Q: What does PBEsol give for a (110) film of LaCu2In (about 7 Å thick)?
A: The lattice constant a is 4.791 Å, the lattice constant b is 6.775 Å, the mean distance to the nearest neighbour is 2.776 Å and the height between the outermost atoms is 4.971 Å.